Computed values

At the DFT-r2SCAN level, CsAgMoO4 in I-4 shows a static dielectric constant of 7.
At the r²SCAN+rVV10 level, CoRbCs2Cl6 in Fm-3m, No. 225 (no spin) shows a volume of 30 Å³/atom.
At the DFT-r2SCAN level, Th3CO in P3m1, No. 156 (remark: the magnetic order is undecided) shows a largest atomic moment of 0.07 μB, a magnetisation of 0.05 T and a size of the spin polarisation at Fermi level of 27 %.
According to DFT-r2SCAN, Sc2Se3 in R-3, No. 148 has a net magnetic moment of 0.0 μB/atom.
According to DFT-HSE06, pyrite-type MgTe2 has a computed band gap of 1.8 eV.
According to r²SCAN+rVV10, Pd4CsSi4 in I4/m, No. 87 has a density of 6.70 g/cm³, an energy above competing phases of 45 meV/atom, a cohesive energy of 4.66 eV/atom and a states at Fermi level of 0.15 per eV per atom.
According to DFT-PBEsol, La2In2Te in P63/mmc has a logarithmic mean energy of the phonons that couple of 11.5 meV and a product of λ and the phonons' mean square energy of 16 meV².
At the r²SCAN, for the best-conducting or the mean polarisation level, Al8CuPt3 in Pm-3m, No. 221 shows an energy of the lowest plasmon for the best-conducting or the mean polarisation of 2.83 eV.
At the DFT-r2SCAN level, SnCdYb in P-62m, No. 189 shows a density of 8.70 g/cm³, an energy above competing phases of -73 meV/atom, a cohesive energy of 2.69 eV/atom and a states at Fermi level of 0.17 per eV per atom.
According to DFT-r2SCAN, LiMgSb in P42/mmc has a highest vibration at Γ, without the longitudinal shift of 349 cm⁻¹, a frequency of the strongest infrared line of 209 cm⁻¹, a share of the strongest infrared line in the strength of all of 56 %, a strength of the strongest infrared line of 566 km/mol per formula unit and a strength per volume of all the infrared lines of 13.96 km/mol per Å³.
At the r²SCAN+D4 level, HgAgSBr in Pmma, No. 51 shows a net magnetic moment of 0.0 μB/atom.
According to DFT-r2SCAN, KZn4AsTe3 in P63mc has a computed band gap of 1.2 eV.
According to r²SCAN+D4, Ga4Se3S in P3m1 has a volume of 24 Å³/atom.
According to DFT-HSE06, FePSe in P21/c, No. 14 has a computed band gap of 2.1 eV.
According to r²SCAN+rVV10, TiTa3B4 in Pmm2 has a density of 11.98 g/cm³, an energy above competing phases of -9 meV/atom, a cohesive energy of 7.82 eV/atom and a states at Fermi level of 0.22 per eV per atom.
According to DFT-PBE, ZnPdLi2 in F-43m, No. 216 has a formation energy of -0.4 eV/atom.
According to DFT-r2SCAN, K2Se3 in Cmc21, No. 36 has an electronic permittivity of 5.39, a lowest optical vibration at Γ of 50 cm⁻¹ and a highest vibration at Γ, with the longitudinal shift of 253 cm⁻¹.
At the DFT-r2SCAN level, Be2RuSi in I4/mmm, No. 139 shows a formation energy of -0.3 eV/atom.
At the DFT-PBEsol level, PbPd5Si in P4/mmm, No. 123 shows a phonon-limited resistivity at 300 K along the best direction of 11.07 μΩ cm, a ratio of the highest to the lowest resistivity by direction of 1.36, a phonon-limited resistivity at 77 K by Ziman's formula of 2.57 μΩ cm, a rise of the phonon-limited resistivity with temperature at 300 K of 0.35 % per K, a Drude lifetime of the electrons at 300 K of 36.7 fs and a plasma energy in PBEsol of 3.15 eV.
According to r²SCAN+rVV10, avogadrite (KBF4) in Pnma has a formation energy of -3.3 eV/atom. In the lab, it shows a formation enthalpy of -1887 kJ/mol (single crystal, 298 K, reaction calorimetry).
At the r²SCAN+rVV10 level, AgI in F-43m, No. 216 shows a density of 5.60 g/cm³, an energy above competing phases of 20 meV/atom and a cohesive energy of 2.54 eV/atom. In experiments on it, the density is 5.683 g/cm³ (miersite (α), 303 K). In experiments on AgI (phase not stated), the cohesive energy is 109 kcal/mol.
According to r²SCAN+rVV10, HfTiIr2As2 in R3m has a net magnetic moment of 0.0 μB/atom.
According to DFT-r2SCAN, TlSc2C in P-3m1, No. 164 has a net magnetic moment of 0.0 μB/atom.
According to DFT-r2SCAN, InTl2Sr in P4/mmm, No. 123 has a share of sunlight that a flat surface absorbs of 16 %, a plasmonic quality −ε1/ε2 at 532 nm of 2.36, a reflectance at 532 nm of 83 %, a transmittance of daylight through a film 10 nm thick of 34 % and a contrast of the reflectance between polarisations at 532 nm of 0 points.